Compound; Space group; Functional; Result
tetragonal UAgLiF8; I-4m2, tetragonal; DFT (r2SCAN); maximum zone-centre vibrational frequency of the computational cell 543.0 cm-1
orthorhombic Ti4Zr3HfAs4; Amm2, orthorhombic; PET-OMAD-S (machine-learned potential); "maximum zone-centre vibrational frequency of the computational cell 328.1 cm-1; mixing energy relative to ZrTiAs and HfTiAs in the I4/mmm structure 0.067 meV/atom"